Computed values

pristine (001) facet of C54-type TiSi₂, F atom (in C4F3; bonded to C; one of 3 alike) of reacted hexafluorobutadiene (split into C4F3 (on Si and Ti) and 3 × F (on Ti)), coverage 0.64 × 10¹⁴ cm⁻²
functional: RPBE ΔSCF on r2SCAN+rVV10 geometries
remark: not checked against measurements; the thin slab distorts; the surface is metastable, as it has a lower form; other products may be lower
ΔE_B(F 1s) + Φ(adsorbate-free surface), relative to the average over 6 F bonded to C in gaseous C₄F₆: -4.42 eV

bare monoclinic HfO2(-111), F atom (in C2F3O2; bonded to C; one of 3 alike) of reacted CF3COOH (split into C2F3O2 (on Hf) and H (on O)), coverage 0.76 per nm²
functional: HSE06 ΔSCF on r2SCAN+rVV10 geometries
remark: not checked against measurements; other products may be lower
F 1s XPS chemical shift referenced to the F atom bonded to C in the free CF₃COOH molecule: -1.35 eV

bare W(110) slab, F atom (bonded to 2 W of the surface; one of 3 alike) of the adsorbed product of the step WF4* → WF3* + F* (earlier: WF6 dissociates at its bond to F, then the fragment gives F to the face), coverage 0.88 × 10¹⁴ cm⁻²
functional: r2SCAN ΔSCF on r2SCAN+rVV10 geometries
remark: not checked against measurements; the product may have lower forms
BE(F 1s) + Φ(adsorbate-free surface) − BE(F 1s, F bonded to W in WF₆ gas): -4.06 eV
F 1s BE shift, initial-state part (adsorbate-free surface WF added, reference: F bonded to W in gas-phase WF₆): -0.94 eV
electronic relaxation part of the work-function-corrected fluorine 1s XPS shift vs. F attached to W in WF₆ vapour (Φ of the adsorbate-free surface added): -3.12 eV

Ru(0001), with a quarter layer of O in hcp hollows (2×2), F atom (in F5W; bonded to W; F-W 1.83 Å; one of 2 alike) of the adsorbed product of the step WF6 → WF5* + F*, coverage 0.99 per nm²
functional: PBEsol ΔSCF on r2SCAN+rVV10 geometries
remark: not checked against measurements; the product may have lower forms
BE(F 1s) + Φ(adsorbate-free surface) − BE(F 1s, F bonded to W in WF₆ gas): -3.14 eV

bare Rh(111) slab, F atom (bonded to Ta; one of 3 alike) of intact adsorbed TaF5, coverage 1.01 × 10¹⁴ cm⁻²
functional: r2SCAN ΔSCF on r2SCAN+rVV10 geometries
remark: not checked against measurements
ΔE_B(F 1s) + Φ(adsorbate-free surface), relative to the average over 5 F bonded to Ta in gaseous TaF₅: -3.58 eV
initial-state part of the F 1s shift (relative to F bonded to Ta in gaseous TaF5, a mean over 5 such atoms, after adding the adsorbate-free surface's work function): -0.96 eV
final-state (screening) part of the F 1s shift (relative to F bonded to Ta in gaseous TaF5, a mean over 5 such atoms, after adding the adsorbate-free surface's work function): -2.62 eV

hydroxylated wurtzite ZnO(0001), with 5.6 bridging OH per nm², F atom (bonded to Zn of the surface) of reacted ClF3 (split into ClF2 (on O and Zn) and F (on Zn)), coverage 0.92 per nm²
functional: PBEsol ΔSCF on r2SCAN+rVV10 geometries
remark: not checked against measurements; the slab has an unscreened polarization field; other products may be lower
F 1s chemical shift referenced to gas-phase ClF₃, mean of 3 F bonded to Cl: -6.41 eV

bare Pt(111) slab, F atom (bonded to Pt of the surface) of the adsorbed product of the step WF6 → WF5* + F*, coverage 0.94 × 10¹⁴ cm⁻²
functional: PBEsol ΔSCF on r2SCAN+rVV10 geometries
remark: not checked against measurements; the program warned about the relaxation's electronic state; the product may have lower forms
BE(F 1s) + Φ(adsorbate-free surface) − BE(F 1s, F bonded to W in WF₆ gas): -6.05 eV

gaseous nitrosyl fluoride (FNO), F atom (bonded to N), isolated molecule
functional: CCSD(T) with a fixed core hole on r2SCAN+rVV10 geometries
F 1s XPS chemical shift referenced to the F atom bonded to H in the free HF molecule: -2.86 eV

pristine CoSi₂(111) terminated by a complete Si–Co–Si triple layer, F atom (bonded to Ta; one of 3 alike) of intact adsorbed TaF5, coverage 0.91 × 10¹⁴ cm⁻²
functional: PBEsol ΔSCF on r2SCAN+rVV10 geometries
remark: not checked against measurements; partly dissociated, with a bond stretched by over 18%
ΔE_B(F 1s) + Φ(adsorbate-free surface), relative to the average over 5 F bonded to Ta in gaseous TaF₅: -2.89 eV

adsorbate-free (100) surface of Si₀.₅Ge₀.₅ with p(2×2)-ordered tilted dimers, F atom (bonded to Si of the surface) of reacted NF3 (split into FN (on Ge and Si), F (on Si) and F (on Ge)), coverage 0.82 × 10¹⁴ cm⁻²
functional: PBEsol ΔSCF on r2SCAN+rVV10 geometries
remark: not checked against measurements; one random arrangement of the alloy; other products may be lower
F 1s XPS chemical shift referenced to the F atom bonded to N in the free NF₃ molecule: -4.51 eV

β-Ga₂O₃ (010) surface without adsorbates, F atom (in C4F5; bonded to C; F-C 1.30 Å) of reacted hexafluorobutadiene (split into F (on Ga) and C4F5 (on Ga and O)), coverage 0.73 × 10¹⁴ cm⁻²
functional: PBEsol ΔSCF on r2SCAN+rVV10 geometries
remark: not checked against measurements; the surface is metastable, as it has a lower form; other products may be lower
F 1s CLS relative to the F atom bonded to C in gas-phase C₄F₆, d(F–C) 1.31 Å: -1.52 eV

4H-SiC, Ga-F pair (Ga_Si–Fᵢ), 4H polytype, charge 0, on the Si site with 4 C at 1.89 to 1.90 Å, atom: F with 1 C at 1.47 Å and 1 Ga at 1.83 Å, part of the defect
functional: PBEsol ΔSCF on r2SCAN geometries
remark: such values missed their lab check, which had only other elements
F 1s XPS chemical shift vs. F on the C site (q = +1): -0.64 eV